r2SCAN gives Zr2Sb2H (P-4m2) a G of 55 GPa and an E of 134 GPa.

r2SCAN gives T2-phase Ta5GeB2 (001) an E_surf of 2.7 J m-2.

a hydrogen-like model (on r²SCAN+rVV10's band mass) predicts that Te_As in cubic ordered In0.75Al0.25As (P-43m, No. 215) (remark: a hydrogen-like estimate) has a depth of the defect donor level from the conduction band edge (HSE06 hybrid functional) of 0.01 eV and a deepest defect level from the nearest band edge (HSE06) of 0.01 eV.

rev-vdW-DF2 predicts that orthorhombic Bi2SeS2 (Pnma, No. 62) has a cell volume per atom of 28 A^3/atom.

r2SCAN gives orthorhombic UZr2N3 (Pnma, No. 62) a G of 128 GPa and an E of 324 GPa.

RPBE predicts that tetragonal Sc2RhIn (110) (P4/mmm, No. 123) has an oxygen adsorption energy calculated with the RPBE functional of -2.291 eV.

r2SCAN predicts that triclinic Ga24OsB7N32 (P1, No. 1) has a volumetric mass density of 6.00 g/cc, a formation energy with respect to competing phases of 269 meV/atom and a cohesive energy of 4.79 eV/atom.

HSE06 predicts that monoclinic Pb2(PO4)I (P21/c, No. 14) has a calculated E_g^dir of 3.83 eV and a calculated E_g^SOC of 3.21 eV.

r2SCAN gives the (101) surface of Ce2Ni3Si5 (Ibam) (slab: large) an E_ad of H using r²SCAN of -0.29 eV, an E_ad of S using r²SCAN of -1.71 eV and an E_ads(H) − E_ads(S) (r2SCAN) of 1.42 eV.

r2SCAN gives NaPrMo2O8 (I-4) a G of 35 GPa and an E of 92 GPa.

r2SCAN predicts that Heusler Co2HfSn has a volumetric mass density of 11.45 g/cc, a formation energy with respect to competing phases of -59 meV/atom, a cohesive energy of 5.16 eV/atom and an electronic DOS g(E_F) of 0.18 per eV per atom. Experiment gives it a density of 11.56 g/cm³ (AlCu2Mn type, X-ray density).

the study of a defect (r²SCAN, against HSE06's band edges) predicts that Co_i in wolframite-type MgMoO4 has a defect formation energy at mid-gap under the most favorable growth conditions of -1.15 eV and a formation energy of the interstitial with the Fermi level at midgap, referenced to the pure element of -1.15 eV.

r2SCAN predicts that monoclinic Hf4Zn2O (100) (C2/m, No. 12) has an electron work function of 4.0 eV.

r2SCAN gives the (310) surface of ThAl12 (I4/mmm) an electron work function of 4.1 eV.

HSE06 predicts that orthorhombic RbPrCdTe3 (Cmcm, No. 63) (remark: 4f levels left out) has a calculated E_g^dir of 2.19 eV and a calculated E_g^SOC of 1.87 eV.

a hydrogen-like model (on r²SCAN's band mass) gives H_i in tetragonal PbS2 (I4/mcm, No. 140) (remark: a hydrogen-like estimate) a donor ionization energy of 0.00 eV and a distance of the deepest charge transition level from the closer band edge of 0.00 eV.